| crystal | theory | surface formation energy [J/m^2] |
|---|---|---|
| monoclinic CaGa₂O₄(111) surface | r²SCAN | 1.3 |